formula	symmetry	system	theory	remark	result
Si	-	Al interstitial, charge state +1	HSE06	from a small supercell, whose images affect the defect strongly	on-site force constant of Al (in any direction) 8.1 eV/Å²
4H-SiC	P6_3mc, No. 186	Al-on-C substitution, polytype 4H, C h-site, defect charge +1, spin 2S = 2	HSE06	its small supercell probably lowers the symmetry; from a small supercell, whose images affect the defect strongly	on-site force constant of Al (softest direction) 14.6 eV/Å²; on-site force constant of Al (intermediate direction) 14.8 eV/Å²; on-site force constant of Al (stiffest direction) 23.8 eV/Å²
AlSb	F-43m	-	HSE06	-	on-site force constant of Al (in any direction) 8.5 eV/Å²
indium phosphide (InP)	-	Al-on-In substitution, neutral charge state	HSE06	-	on-site force constant of Al (in any direction) 9.7 eV/Å²
gallium phosphide (GaP)	-	Al-on-Ga substitution, neutral charge state	HSE06	-	on-site force constant of Al (in any direction) 11.7 eV/Å²
monoclinic ZrO2	P2_1/c, No. 14	Al-on-Zr substitution, charge state -1	PBEsol	-	on-site force constant of Al (softest direction) 9.1 eV/Å²; on-site force constant of Al (intermediate direction) 10.6 eV/Å²; on-site force constant of Al (stiffest direction) 15.2 eV/Å²
zinc oxide (ZnO)	-	Al-on-Zn substitution, charge state +1	PBEsol	-	on-site force constant of Al (softest direction) 22.3 eV/Å²; on-site force constant of Al (intermediate direction) 23.4 eV/Å²; on-site force constant of Al (stiffest direction) 23.4 eV/Å²
diamond (C)	-	substitutional Al impurity, q = +1, spin state 2S = 2	PBEsol	rough, as its spin state depends on the k-points	on-site force constant of Al (softest direction) 29.2 eV/Å²; on-site force constant of Al (intermediate direction) 29.2 eV/Å²; on-site force constant of Al (stiffest direction) 40.4 eV/Å²
gallium arsenide (GaAs)	-	Al interstitial, charge state +3	r2SCAN	-	on-site force constant of Al (in any direction) 7.7 eV/Å²
zinc indium gallium oxide (ZnInGaO4)	R3m, No. 160	Al-on-In substitution, ordered approximant, zero net defect charge	r2SCAN	-	on-site force constant of Al (softest direction) 10.9 eV/Å²; on-site force constant of Al (intermediate direction) 14.4 eV/Å²; on-site force constant of Al (stiffest direction) 14.4 eV/Å²
rutile SnO2	-	Al-on-Sn substitution, charge state -1	r2SCAN	-	on-site force constant of Al (softest direction) 10.8 eV/Å²; on-site force constant of Al (intermediate direction) 12.5 eV/Å²; on-site force constant of Al (stiffest direction) 18.0 eV/Å²
zinc-blende InAs	F-43m	Al on In's site, neutral	r2SCAN	the host's gap nearly or wholly closes in this functional	on-site force constant of Al (in any direction) 8.5 eV/Å²